rhombohedral Al4BP5 (R3m) by PET-MAD-S 1.6 (machine-learned potential) => formation energy per atom -0.51 eV atom⁻¹